First-principles data

a-HfO₂ with a surface OH coverage of 6.7 per nm², reaction Hf(NEtMe)4 → Hf(NEtMe)3* + NEtMe* (Hf(NEtMe)4 = tetrakis(ethylmethylamido)hafnium), 1.19 nm² supercell, gas pressure 10 Pa; transition-state theory on r2SCAN+rVV10 (remark: this method missed its lab check on sticking probabilities; crowded by its periodic images; includes a rearrangement of the surface; one patch of a glass that a learned potential made; the product can fall back, so it assumes a further step that takes 1 s; with estimated vibrations); log10 of the net rate per site in s⁻¹ at 150 °C, ignoring competing reactions -14.3; log10 of the net rate per site in s⁻¹ at 250 °C, ignoring competing reactions -11.8; log10 of the net rate per site in s⁻¹ at 350 °C, ignoring competing reactions -12.4; log10 of the net rate per site in s⁻¹ at 450 °C, ignoring competing reactions -13.5